DFT results

formula & space group & system & functional & remark & H − H(P6222) [meV/atom] \\
\hline
alpha-quartz SiO$_2$ & - & 5 GPa & rev-vdW-DF2 & doubtful: it includes the strain energy of another functional's geometry & -72.38 \\
alpha-cristobalite-type CO$_2$ & - & 9 GPa & r2SCAN+D3(BJ)-ATM & - & -298.2 \\
Mg2Ni & I4/mcm & at 20 GPa & LAK & doubtful: it includes the strain energy of another functional's geometry & 5.36 \\
fluorite-type GeO$_2$ & - & 6 GPa & DFT (LDA) & doubtful & 184.1 \\